Calculated properties

According to HSE, a (110)-oriented Ir5Pt surface (space group P4/mmm) (7.7 Å film) has a work function of 5.74 eV.
At the HSE level, a Bi atom occupying a Ge lattice site (Bi_Ge) in a sheet of GeTaTe4 (1 in 6) (remark: doubtful: the cells may differ in a second way, such as a distortion that only some of them made, so their differences needn't come from the stated change) shows a work function of 4.67 eV.
According to HSE, the (100) surface of YScAg4 (space group Cmmm) (7.6 Å film) has a work function of 3.74 eV.
According to r²SCAN, the (110) surface of ZrNbMn2 (space group Fm-3m) (4.4 Å film) has a work function of 3.93 eV.
According to r2SCAN+SOC, a (110)-oriented Au2Ga4Sr3 surface (space group C2/m) (8.3 Å film) has a work function of 2.89 eV.
At the GGA-PBEsol level, a (110)-oriented Sr2Zn3 surface (space group Cmce) (5.0 Å film) shows a work function of 2.36 eV.
At the r²SCAN level, a (110)-oriented BaIn2Y surface (space group P4/mmm) (13.8 Å film) shows a work function of 3.12 eV.
At the vdW-DF3-opt1 level, a (110)-oriented In2La3Zn surface (space group P4/mmm) (10.6 Å film) shows a work function of 3.14 eV.
According to DFT-LDA, a (11-20) thin film of AgCu2Ru (about 8 Å thick) (remark: doubtful) has a work function of 4.51 eV.
At the DFT-LDA level, a (101)-oriented In4Pd surface (space group P4/nbm) (4.3 Å film) shows a work function of 4.28 eV.
According to r²SCAN, a (110) film of YNiCu (about 9 Å thick (on the ordered crystal's own axes), with Ag for the outermost Cu) has a work function of 3.59 eV.
According to HSE, a (10-10)-oriented AsMgRu surface (space group P-62m) (17.3 Å film) has a work function of 4.14 eV.
According to HISS, the (101) surface plane of manganese aluminum (MnAl) (space group P4/mmm) (8.5 Å film) (remark: doubtful) has a work function of 4.60 eV.
According to rev-vdW-DF2, a (10-11)-oriented Ag2Ti surface (space group P6/mmm) (11.1 Å film) has a work function of 4.54 eV.
According to HSE, the (100) surface of PtNi6Zn2 (space group C2/m) (7.6 Å film) (remark: doubtful) has a work function of 4.19 eV.
At the r²SCAN level, a (10-10) thin film of RhYZn (about 12 Å thick (on the ordered crystal's own axes), with Co for the outermost Rh) shows a work function of 3.02 eV.
According to optB88-vdW, a (110) thin film of AuBiSr2 (about 8 Å thick, with Sb for the outermost Bi) (remark: doubtful) has a work function of 3.27 eV.
At the HSE level, the (001) surface of HfZrSn (space group P4/nmm) (7.9 Å film) shows a work function of 3.70 eV.
At the HSE level, a (100) thin film of InPSr (about 7 Å thick (on the ordered crystal's own axes)) shows a work function of 3.68 eV.
According to HSE, a (100)-oriented Rh2SiTi surface (space group I4/mmm) (3.9 Å film) (remark: doubtful) has a work function of 4.02 eV.
According to r²SCAN, the (100) surface of Nb5V (space group C2/m) (4.8 Å film) has a work function of 3.64 eV.
According to HSE, a (11-20)-oriented Ru4V3Zn surface (space group R-3m) (8.4 Å film) has a work function of 4.82 eV.
According to HISS, a (100)-oriented Ge2HfNi2 surface (space group I4/mmm) (3.8 Å film) has a work function of 4.61 eV.
At the GGA-PBEsol level, a (001)-oriented NiPd2 surface (space group Immm) (12.2 Å film) shows a work function of 4.74 eV.